Calculated properties

Crystal & Space group & Case & Functional & Anharmonicity σ, without zero-point motion, at 600 K by SCPH in a learned potential \\
\hline
TlHgAuTe2 & Pnma & temperature: 600 & PET-OMat, anharmonic (SCPH), on a structure that the potential relaxed and DFT didn't & 0.64 \\